{"formula": "Pd8Si2S", "sg": "C2/m, monoclinic", "case": "(1 1 0) facet, t_film = 7.6 Å", "xc": "r2SCAN", "remark": "doubtful: the cells may differ in a second way, such as a distortion that only some of them made, so their differences needn't come from the stated change", "surface energy [J/m2]": 1.23}
{"formula": "Ag2Al", "sg": "P2_1/m, monoclinic", "case": "(0 1 0) facet, t_film = 8.9 Å", "xc": "EAM (force field)", "surface energy [J/m2]": 1.11}
{"formula": "La3CrAl3Ge2", "sg": "P-62m, hexagonal", "case": "(10-10) facet, t_film = 12.4 Å", "xc": "HSE06", "remark": "doubtful: it includes the strain energy of another functional's geometry", "surface energy [J/m2]": 1.06}
{"formula": "IrAlO4", "sg": "Cmmm, orthorhombic", "case": "(1 0 0) facet, t_film = 6.2 Å", "xc": "LDA", "remark": "doubtful: it includes the strain energy of another functional's geometry", "surface energy [J/m2]": 2.36}
{"formula": "Ti2ZnAl3", "sg": "P6_3/mmc, hexagonal", "case": "(10-10) facet, t_film = 4.4 Å", "xc": "PET-OMAD-S (machine-learned potential)", "surface energy [J/m2]": 1.72}
{"formula": "VMn2Al5", "sg": "I4/mmm, tetragonal", "case": "(1 0 0) facet, t_film = 5.7 Å", "xc": "SevenNet-0 (machine-learned potential)", "surface energy [J/m2]": 1.46}
{"formula": "ScAu2Zn", "sg": "Fm-3m", "case": "(110) surface, 9.2 Å film", "xc": "r2SCAN", "surface energy [J/m2]": 1.14}
{"formula": "CrMnAl2", "sg": "P4mm, tetragonal", "case": "(1 1 0) facet, t_film = 6.1 Å", "xc": "PBEsol", "surface energy [J/m2]": 2.00}
{"formula": "CsBr3", "sg": "Pnma", "case": "(010) surface, 9.8 Å film", "xc": "PBEsol", "surface energy [J/m2]": 0.07}
{"formula": "Zr3Pd5", "sg": "P4/mmm, tetragonal", "case": "(1 1 0) facet, t_film = 12.2 Å", "xc": "HSE06", "remark": "doubtful: it includes the strain energy of another functional's geometry", "surface energy [J/m2]": 1.53}
{"formula": "Ir8Al", "sg": "I4/mmm", "case": "(001) surface, 3.8 Å film", "xc": "r2SCAN", "surface energy [J/m2]": 2.92}
{"formula": "Cu4MnSe4", "sg": "I-42m, tetragonal", "case": "(0 0 1) facet, t_film = 5.6 Å", "xc": "r2SCAN", "surface energy [J/m2]": 0.66}
{"formula": "MoRh3Al2", "sg": "P4/mmm, tetragonal", "case": "(1 1 0) facet, t_film = 8.1 Å", "xc": "vdW-DF-cx", "remark": "doubtful: it includes the strain energy of another functional's geometry", "surface energy [J/m2]": 2.67}
{"formula": "CaAu2In2", "sg": "I4/mmm, tetragonal", "case": "(1 0 0) facet, t_film = 4.3 Å", "xc": "HISS", "remark": "doubtful: it includes the strain energy of another functional's geometry", "surface energy [J/m2]": 0.79}
{"formula": "Sr2NiCu", "sg": "P63/mmc", "case": "(10-10) surface, 10.8 Å film", "xc": "HSEsol", "remark": "doubtful: it includes the strain energy of another functional's geometry", "surface energy [J/m2]": 0.78}
{"formula": "Cu3Al", "sg": "P3m1, trigonal", "case": "(11-20) facet, t_film = 5.3 Å", "xc": "PBEsol", "surface energy [J/m2]": 1.57}